Calculated properties

trigonal AlCrF6 (P-31c, no. 163), Hg_Al, 1 of 6 replaced by PBEsol → substitution energy 9.07 eV
orthorhombic ZrIBr2 (Amm2, no. 38), Te_I, 1 of 8 replaced by PET-OMAD-S+D3(BJ) (machine-learned potential) → substitution energy 0.98 eV
rhombohedral TaTe2H (R3m, no. 160) by rVV10 → calculated largest energy gap near the Fermi level 1.206 eV, calculated energy of the lowest unoccupied state relative to the highest occupied state 1.206 eV
Cs2IBr3 (Cm) by PET-OMAD-S (machine-learned potential) (remark: doubtful: the cell and its end members may not have kept one structure) → E_mix (ref. CsBr2 and CsI2, both C2/m) -31.03 meV/atom
(010)-oriented monoclinic CdCu2GeS3Se surface (Cm, no. 8), 11.7 Å thick layer by HSE03 → conduction band minimum below the vacuum level 4.34 eV
tetragonal CdF2 (P42/mnm, no. 136), Ga_Cd, 1 of 8 replaced by LDA (remark: doubtful: it includes the strain energy of another functional's geometry) → substitution energy -0.71 eV
trigonal TiZrHfTe6 (P3m1, no. 156), neutral Vac_Hf, 36-atom host supercell, chemical potentials taken from the elemental phases by rVV10 → ΔE_f 3.87 eV
monoclinic Sn6AuNi3 (C2/m, no. 12) by HSEsol → density of states within about 0.4 eV of the Fermi energy 0.306 states/eV per atom
CaPdO3 (P6322), neutral Ca interstitial, 30-atom cell by r2SCAN → displacement d_max of the most displaced host atom 0.335 Å
A15 Nb3Te by PBEsol → density of states within about 0.4 eV of the Fermi energy 0.527 states/eV per atom
Sr7Pd2Ag2 (Imm2), neutral Ag vacancy (8-fold site), 33-atom cell, from the pure elements by r2SCAN+SOC (remark: doubtful: it includes the strain energy of another functional's geometry) → ΔE_f 0.65 eV
(001)-oriented orthorhombic InRbPo surface (Cmcm, no. 63), 8.3 Å thick layer by LDA → IP 3.57 eV
tetragonal Al3ScAs4S16 (I-4, no. 82) by PET-OMat-S (machine-learned potential) → maximum phonon frequency at Γ (simulation cell) 457.0 cm-1
CuAl2Se4 (I-42m), (101) surface, 4.8 Å film by HSE06 → calculated band gap 0.00 eV
VSi2 (I4/mmm), neutral V-on-Si antisite, 27-atom cell by HSEsol → density of states within about 0.4 eV of the Fermi energy 0.346 states/eV per atom
(110)-oriented Heusler AlTiZr2 surface, 4.8 Å thick layer by r2SCAN+SOC → work function 3.65 eV
tetragonal MnCu4Te4 (I-42m, no. 121), Fe_Mn, 1 of 4 replaced by r2SCAN → lattice parameter along the a axis 5.924 Å, c lattice constant 11.97 Å, average distance from the impurity site to the 10 nearest atoms 2.800 Å, ΔV/V (per-atom volumes) -0.237 %
Sc3Ru2Ir (P-3m1), (10-10) surface, 11.7 Å film by vdW-DF → work function 3.23 eV
(100)-oriented tetragonal In5Ni2Zr surface (I4/mmm, no. 139), 10.8 Å thick layer by HSE06 (remark: doubtful: it includes the strain energy of another functional's geometry) → surface energy γ 1.15 J/m^2
(11-20)-oriented rhombohedral SnSi3CGe3 surface (R3m, no. 160), 7.6 Å thick layer by LDA → calculated band gap 0.00 eV
monoclinic SnAuAs (C2, no. 5) by HISS → calculated band gap 0.35 eV
(010)-oriented monoclinic Sn4AgAuNi2 surface (C2/m, no. 12), 4.1 Å thick layer by HSE06 (remark: doubtful) → density of states within about 0.2 eV of the Fermi energy 0.422 states/eV per atom
rhombohedral BiLaO3 (R-3, no. 148), neutral Bi_La, 30-atom host supercell, chemical potentials taken from the elemental phases by PBEsol → ΔE_f 5.62 eV
AgAlO2 (P63/mmc), Re substituting for Al, 1 in 8 by optB86b-vdW (remark: doubtful: it includes the strain energy of another functional's geometry) → substitution energy 7.10 eV